Computed values

Within r2SCAN meta-GGA, F at the Σ27 (115)[1-10] symmetric tilt grain boundary in fcc Cu (substituting for Cu, 1.0 solute atoms per nm²) (remark: may depend on the cell's size) is found to have a shortest F-Cu distance of 2.12 Å, a Bader charge of the F solute of -0.76 e and an expansion normal to the boundary, relative to the clean one of 0.00 Å.